Calculated properties

Compound  Case  Theory  Remark  Lowest unoccupied level of the slab (after the step, with any gaseous product gone, relative to vacuum) [eV]
β-Si3N4(0001) with surface group densities of 6.0 nm⁻² for OH and 6.0 nm⁻² for NH  etch step (*N)2(*NH)Si(OH) + H2O(g) + H2O(g) → (*N)2Si(OH)2···*NH2 + H2O(g) (H2O adding across the Si-N back bond (to *NH), with a second H2O as the proton's relay), 1.50 nm² surface cell  HSE06-D3(BJ)//r2SCAN+rVV10  one edge is a state of the slab's back; the surface is metastable, as it has a lower form  -1.75
slab of AlN(10-10) with one OH adsorbed at each top-layer Al site and one H at each top-layer N site  etch step *Al + *OH + HF(g) + H2O(g) → *Al-F + H2O(g) + H2O(g) (HF turning OH into H2O, with H2O as the proton's relay), 0.93 nm² surface cell  HSE06-D3(BJ)//r2SCAN+rVV10  the surface is metastable, as it has a lower form  -1.91
H-terminated Ge(110) (one H per surface Ge atom)  etch step (*Ge)(*GeH)2Ge• + CH3F(g) → (*Ge)(*GeH)2GeF + CH3(g) (the dangling bond taking F from CH3F), 1.36 nm² surface cell  HSE06-D3(BJ)//r2SCAN+rVV10  its k-points omit Γ, so the gap may be too wide  -2.88
H-terminated Si(110) (one H per surface Si atom)  etch step (*Si)(*SiH)2Si• + CF4(g) → (*Si)(*SiH)2SiF + CF3(g) (the dangling bond taking F from CF4), 1.25 nm² surface cell  r2SCAN+rVV10  its k-points omit Γ, so the gap may be too wide  -3.37